orthorhombic Ga2Nb3Ni3 [#63] / DFT (r2SCAN) / average volume per atom: 14 A^3/atom
Nb4CrSi3 [I4/mcm] / DFT (r2SCAN) / average volume per atom: 15 A^3/atom